Calculated properties

compound; space group; case; theory; remark; result
CdZn3Se3Te; R3m, rhombohedral; -; HSE06; -; electron band mass 0.12 m0
Sc3BPb; R-3m, rhombohedral; substitutional Mg impurity at the Pb site (MgPb), substituted fraction x = 1/7; HSE06; doubtful: it includes the strain energy of another functional's geometry; substitution energy 2.6 eV
RbAgO2; C2/c, monoclinic; (1 0 0) facet, d_slab = 9.8 Å; HISS; -; computed Eg (direct) 3.017 eV
Mn3AuN; Pm-3m, cubic; substitutional As impurity at the N site (AsN), substituted fraction x = 1/8; r²SCAN+rVV10; not the ground state; "density of states within about 0.4 eV of the Fermi energy 0.293 states/eV per atom; DOS spin polarization near EF -15.80 %; total spin magnetic moment of the cell 87.96 μB; highest spin magnetic moment among all atomic sites 3.554 μB"
TaNb3Ru4; P4/mmm, tetragonal; (1 1 0) facet, d_slab = 6.4 Å; HSE12s; -; computed band gap Eg 0.0 eV
Mg2Au3Bi; P4/mmm, tetragonal; -; PET-OMat-S (machine-learned potential); -; cell volume per atom 20 Å^3/atom
V2CoNi2Si4; I4mm; (100) surface, 3.8 Å film; PBEsol; -; specific surface energy 1.8 J m⁻²
TiSn3S8; P2/m, monoclinic; -; PET-OMAD-S+D3(BJ) (machine-learned potential); doubtful: it relaxed to a cell whose proportions differ from the given one's by over 8%; "G_VRH 27.88 GPa; Young's modulus (Voigt–Reuss–Hill average) 69.78 GPa; Voigt-Reuss-Hill Poisson ratio ν_VRH 0.252"
ScPt2Si2; P4/nmm; -; HSE06; -; computed band gap Eg 0.0 eV
SrMoNiP2; I-4m2, tetragonal; neutral C interstitial (C(i)), pure-element reservoirs, 25-atom supercell; HSE06; doubtful: it includes the strain energy of another functional's geometry; defect formation energy 1.2 eV
Ag2Al; P4/nmm, tetragonal; substitutional Cu impurity at the Ag site (CuAg) (next to 12 Ag), substituted fraction x = 1/16; r²SCAN+SOC; doubtful; density of states within about 0.4 eV of the Fermi energy 0.353 states/eV per atom
CaTiF6; C2/m, monoclinic; (1 0 0) facet, d_slab = 4.1 Å; r2SCAN; -; E_vac − E_CBM 4.3 eV
Pt9Pd2Au; P4/mmm, tetragonal; neutral Pd antisite on the Pt site (PdPt) (site 2 of 4), 24 atoms per supercell; r2SCAN; -; density of states within about 0.4 eV of the Fermi energy 1.408 states/eV per atom
Co2Ag3Cu; P3m1; (11-20) surface, 8.1 Å film; r2SCAN; -; "density of states within about 0.2 eV of the Fermi energy 0.465 states/eV per atom; DOS spin polarization near EF -22.05 %; highest spin magnetic moment among all atomic sites 2.063 μB"
Pd3NiSe6; R3, rhombohedral; neutral Se vacancy (VSe) (site 1 of 2), 30 atoms per supercell; PBEsol; -; density of states within about 0.4 eV of the Fermi energy 0.552 states/eV per atom
Sc2S; P63mc, hexagonal; substitutional Se impurity at the S site (SeS), substituted fraction x = 1/8; r2SCAN; -; density of states within about 0.4 eV of the Fermi energy 0.917 states/eV per atom